DFT results

Formula  Space group  System  Method  Surface energy [J/m2]
hexagonal SrPtAs(11-20)  P-6m2  thickness t = 6.4 Å  r2SCAN  1.03
tetragonal HgZnSe2(110)  I-42d  thickness t = 6.3 Å  PBEsol  0.32
orthorhombic Pt4Pd5Zn(110)  Pmmm  thickness t = 4.5 Å  r2SCAN  1.58
monoclinic chromium diphosphide(100)  C2/m  thickness t = 14.1 Å  r2SCAN  1.50